HSE06 gives interstitial O near the interface of HfSiO4 on Si(001) (0.5 Å into the Si from interface 2, the lower (001) face of Si against HfSiO4, bonded to 3 Si at charge +2, bonded to 2 Si at charge -2) (remark: one site in one model; one charge is only metastable; its rebonding leaves an atom further out short of a bond; this method missed its lab check) an ε(0/-2) − E_VBM, a-HfSiO4 of 5.70 eV and an energy from the 0/-2 transition level up to the amorphous HfSiO4 CBM of 0.20 eV.